PET-MAD-S 1.6 (machine-learned potential) predicts that W₂GeSi (space group P-6m2) has a lowest optical phonon at the zone centre (negative if imaginary) of 154.6 cm⁻¹.
DFT (LDA) predicts that AlBPSb (space group P3m1) has a lowest optical phonon at the zone centre (negative if imaginary) of 87.47 cm⁻¹.
PET-OMat-S (machine-learned potential) predicts that MgZnO₂ (magnesium zinc oxide) (space group P-6m2) (+1% strain applied along the [1-100] axis) has a lowest optical phonon at the zone centre (negative if imaginary) of 192.6 cm⁻¹.
DFT (PBEsol) gives V₂WCN₂ (space group P3m1) a lowest optical phonon at the zone centre (negative if imaginary) of 188.1 cm⁻¹.